Simulation summary

Q: What does PBEsol ΔSCF on r²SCAN+rVV10 geometries give for a surface O atom (bonded to H and Zn, and to Zn of the adsorbate; 0.6 Å above the adsorbate-free surface's top heavy atom) beside the adsorbed product of the step O-ZnEt* + O3 → O-Zn(OOOEt)* (earlier: ZnEt2 binds at O-H and loses Et as C2H6) on hydroxylated wurtzite ZnO(0001), with 5.6 bridging OH per nm² (coverage 0.92 per nm²) (remark: its lab check passed, but had no case like this; the slab has an unscreened polarization field; the slab's own field lowers the top's lines by roughly 0.2 eV against the substrate's; the product may have lower forms)?
A: The binding energy E<sub>b</sub> of the oxygen 1s level with respect to the vacuum level of the surface without adsorbates (calibrated to one measured line) is 534.95 eV and the E<sub>B</sub>(O 1s) − E<sub>B</sub>(substrate O 1s) is 1.43 eV.

Q: What does PBEsol ΔSCF on r²SCAN+rVV10 geometries give for a surface O atom (bonded to Si, and to O of the adsorbate; 5.5 Å below the adsorbate-free surface's top heavy atom) beside adsorbed atomic O on TMS-functionalized α-cristobalite SiO<sub>2</sub>(101) with 2.4 O-TMS and 2.4 OH per nm² (surface coverage 0.61 nm⁻²) (remark: its lab check passed, but had no case like this; one of several forms of this termination; at best metastable, as a reacted form is lower; a bond of the surface opens; less sure, as electrons probably drifted into a level that the hole pulls down)?
A: The binding energy E<sub>b</sub> of the oxygen 1s level with respect to the vacuum level of the surface without adsorbates (calibrated to one measured line) is 538.19 eV and the E<sub>B</sub>(O 1s) − E<sub>B</sub>(substrate O 1s) is 0.97 eV.

Q: What does HSE06 ΔSCF give for the mean line of the regular O atoms inside the amorphous Al2O3 in a stack of amorphous Al<sub>2</sub>O<sub>3</sub> on an amorphous SiO<sub>2</sub> substrate (remark: one small model of the interface)?
A: The E<sub>CL</sub>(O 1s) − E<sub>VBM</sub>(a-Al<sub>2</sub>O<sub>3</sub>) on a binding-energy scale calibrated to one measured line is 528.57 eV.

Q: What does RPBE ΔSCF on r²SCAN+rVV10 geometries give for an O atom (bonded to H and C; donating an H bond to O) of gaseous trifluoroacetylacetone (enol) (Htfac) (isolated gas-phase molecule)?
A: The binding energy E<sub>b</sub> of the oxygen 1s level with respect to the vacuum level on a scale anchored to one measured peak is 539.43 eV and the O 1s XPS peak shift in binding energy, referenced to O with 2 bonded H neighbours in H<sub>2</sub>O vapour is -0.47 eV.

Task: estimate the PBEsol ΔSCF on r²SCAN+rVV10 geometries result for a surface O atom (bonded to 2 Hf, and to B of the adsorbate; 0.6 Å below the adsorbate-free surface's top heavy atom) beside intact adsorbed BCl3 on hydroxylated (-111) face of monoclinic-phase HfO<sub>2</sub> bearing 2.3 terminal and 2.3 bridging OH groups per square nanometer (surface coverage 0.76 nm⁻²) (remark: its lab check passed, but had no case like this; a bond of the surface opens).
Answer: binding energy E<sub>b</sub> of the oxygen 1s level with respect to the vacuum level of the surface without adsorbates (calibrated to one measured line) 536.30 eV and E<sub>B</sub>(O 1s) − E<sub>B</sub>(substrate O 1s) 0.95 eV

Q: What does HSE06 ΔSCF on r²SCAN+rVV10 geometries give for a surface O atom (bonded to 3 Al; accepting an H bond from O; 2.9 Å below the adsorbate-free surface's top heavy atom) beside reacted SiCl2 (turned into Cl2HOSi (with OH from the slab, on Al)) on amorphous Al2O3 with 7.2 OH per nm² (coverage 0.90 per nm²) (remark: its lab check passed, but had no case like this; one small patch, and a learned potential made the glass; the surface is metastable, as it has a lower form; other products may be lower)?
A: The binding energy E<sub>b</sub> of the oxygen 1s level with respect to the vacuum level of the surface without adsorbates (calibrated to one measured line) is 535.78 eV and the E<sub>B</sub>(O 1s) − E<sub>B</sub>(substrate O 1s) is -0.21 eV.

Task: estimate the LAK ΔSCF on r²SCAN geometries result for an O atom (bonded to 2 Al at 1.86 to 1.91 Å and 2 Mo at 2.10 to 2.37 Å; 1.7 Å into the amorphous Al2O3 from the electrode's outer plane) in a stack of Mo(110)/a-Al<sub>2</sub>O<sub>3</sub>/Mo(110) MIM structure with 6.2 added oxygen atoms per nm² (remark: atoms' shifts narrowly missed their lab check; one small model of the interface; the stack has a lower, rebuilt form; the oxide's binding energies are probably too high).
Answer: BE(O 1s) from the Fermi level after calibration against a single measured line 530.66 eV

Q: What does r²SCAN ΔSCF on r²SCAN+rVV10 geometries give for a surface O atom (bonded to 3 Ti; 0.1 Å below the surface's top heavy atom; one of 8 alike) of TiN(111), with a full layer of O in the places of the next N, and H on one O in three (remark: its lab check passed, but had no case like this; an idealized termination)?
A: The O 1s core-electron binding energy (CEBE) from E<sub>F</sub> on a scale anchored to one measured line is 530.14 eV.

Task: estimate the r²SCAN ΔSCF result for an O atom (bonded to 1 Nb at 1.80 Å and 1 Ti at 1.97 Å with an angle of 122°; bonded to the added Nb; 1.9 Å into the monoclinic HfO2(010) from the electrode's outer plane) at Nb on Hf's site (2.9 Å into the monoclinic HfO2(010) from the electrode's outer plane) in a stack of monoclinic HfO<sub>2</sub>(010) sandwiched between TiN(001) electrodes with an excess of 3.7 O atoms/nm² (remark: atoms' shifts narrowly missed their lab check; one small model of the interface; the oxide's binding energies are probably too high).
Answer: BE(O 1s) from the Fermi level after calibration against a single measured line 530.45 eV

Q: What does HSE06 ΔSCF on r²SCAN+rVV10 geometries give for an O atom (in C2HF3O2; bonded to H and C) of reacted CF3COOH (inserted into a surface Si-Si bond) on Si(100)-(2×1), with one Cl on each dimer atom (coverage 0.85 per nm²) (remark: other products may be lower)?
A: The binding energy E<sub>b</sub> of the oxygen 1s level with respect to the vacuum level of the surface without adsorbates (calibrated to one measured line) is 538.75 eV.

Q: What does RPBE ΔSCF on r²SCAN+rVV10 geometries give for an O atom (in C5O5W; bonded to C; one of 2 alike) of the adsorbed product of the step W(CO)6 → W(CO)5* + CO* on adsorbate-free Mo(110) (surface coverage 0.89 nm⁻²) (remark: its lab check passed, but had no case like this; the product may have lower forms)?
A: The O 1s core-electron binding energy (CEBE) from E<sub>F</sub> on a scale anchored to one measured line is 532.37 eV.

Q: What does HSE06 ΔSCF on r²SCAN+rVV10 geometries give for a surface O atom (bonded to 2 Zr, and to Si of the adsorbate; 0.2 Å above the adsorbate-free surface's top heavy atom) beside reacted SiH2I2 (split into H2ISi (on O and Zr) and I (on Zr)) on clean m-ZrO<sub>2</sub>(-111) (surface coverage 0.75 nm⁻²) (remark: its lab check passed, but had no case like this; other products may be lower)?
A: The binding energy E<sub>b</sub> of the oxygen 1s level with respect to the vacuum level of the surface without adsorbates (calibrated to one measured line) is 536.37 eV and the E<sub>B</sub>(O 1s) − E<sub>B</sub>(substrate O 1s) is 1.19 eV.

Q: What does HSE06 ΔSCF on r²SCAN+rVV10 geometries give for a surface O atom (bonded to Ga and Zn; accepting an H bond from N; 0.2 Å below the adsorbate-free surface's top heavy atom) beside intact adsorbed SiMe3(NHSiMe3) on clean surface of InGaZnO<sub>4</sub> in the amorphous phase (surface coverage 0.86 nm⁻²) (remark: its lab check passed, but had no case like this; one small patch, and a learned potential made the glass; a bond of the surface opens)?
A: The binding energy E<sub>b</sub> of the oxygen 1s level with respect to the vacuum level of the surface without adsorbates (calibrated to one measured line) is 535.41 eV and the E<sub>B</sub>(O 1s) − E<sub>B</sub>(substrate O 1s) is -0.64 eV.

Task: estimate the LAK ΔSCF on r²SCAN geometries result for an O atom (bonded to 2 Al at 1.82 to 2.02 Å and 1 Ti at 1.86 Å; bonded to the added Al; 2.0 Å into the amorphous Al2O3 from the electrode's outer plane) at Al on Ti's site (2.0 Å into the amorphous Al2O3 from the electrode's outer plane) in a stack of sandwich of non-crystalline Al<sub>2</sub>O<sub>3</sub> between TiN(001) slabs (oxygen content raised by 5.2 atoms per nm²) (remark: atoms' shifts narrowly missed their lab check; one small model of the interface; the stack has a lower, rebuilt form; includes a wider rearrangement of the stack; atoms move off their sites; the oxide's binding energies are probably too high).
Answer: BE(O 1s) from the Fermi level after calibration against a single measured line 530.37 eV

Q: What does r²SCAN ΔSCF on r²SCAN+rVV10 geometries give for an O atom (bonded to C, and to Ru of the surface) of intact adsorbed CF3COOH on bare Ru(0001) (coverage 0.99 per nm²) (remark: its lab check passed, but had no case like this)?
A: The O 1s core-electron binding energy (CEBE) from E<sub>F</sub> on a scale anchored to one measured line is 530.23 eV.

Q: What does r²SCAN ΔSCF on r²SCAN+rVV10 geometries give for a surface O atom (bonded to 2 In, and to Hf of the adsorbate; 0.3 Å above the adsorbate-free surface's top heavy atom) beside the adsorbed product of the step HfCl4 → HfCl3* + Cl* on In<sub>2</sub>O<sub>3</sub>(111) (bixbyite, clean surface) (surface coverage 0.56 nm⁻²) (remark: its lab check passed, but had no case like this; the product may have lower forms)?
A: The binding energy E<sub>b</sub> of the oxygen 1s level with respect to the vacuum level of the surface without adsorbates (calibrated to one measured line) is 534.97 eV, the E<sub>B</sub>(O 1s) − E<sub>B</sub>(substrate O 1s) is 0.03 eV, the initial-state contribution to the O 1s core-level shift relative to the substrate peak is -0.19 eV and the final-state term of ΔE<sub>B</sub>(O 1s) relative to the substrate peak is 0.22 eV.

Q: What does HSE06 ΔSCF on r²SCAN+rVV10 geometries give for a surface O atom (bonded to 2 H and Ga; donating an H bond to Cl, donating an H bond to O; level with the adsorbate-free surface's top heavy atom) beside the adsorbed product of the step O-H* + HfCl4 → O-HfCl3* + HCl on OH/H<sub>2</sub>O-terminated GaN(0001) (3:1, one adsorbate on each top Ga atom) (surface coverage 0.95 nm⁻²) (remark: its lab check passed, but had no case like this; the slab has an unscreened polarization field; the surface is metastable, as it has a lower form; the slab's own field lowers the top's lines by roughly 0.2 eV against the substrate's; the product may have lower forms)?
A: The binding energy E<sub>b</sub> of the oxygen 1s level with respect to the vacuum level of the surface without adsorbates (calibrated to one measured line) is 538.23 eV.

Q: What does HSE06 ΔSCF on r²SCAN+rVV10 geometries give for a surface O atom (bonded to 4 La; 2.3 Å below the surface's top heavy atom) of fluorinated hexagonal La2O3(0001), with 15.0 F per nm² (remark: its lab check passed, but had no case like this; one of several forms of this termination; the surface is metastable, as it has a lower form; a little less sure, as it converged slowly)?
A: The binding energy E<sub>b</sub> of the oxygen 1s level with respect to the vacuum level on a scale anchored to one measured peak is 534.58 eV.